{"formula": "SiCl₃CH₃* dissociation to CH₃* + SiCl₃* on Si-terminated TiSi₂ (C54) (111)", "xc": "r²SCAN+rVV10//rev-vdW-DF2", "remark": "the same calculation in rev-vdW-DF2 missed its lab check", "activation energy (Ea) relative to the adsorbed reactant state [eV]": 2.48, "transition-state energy relative to the gas-phase reactant [eV]": 2.08}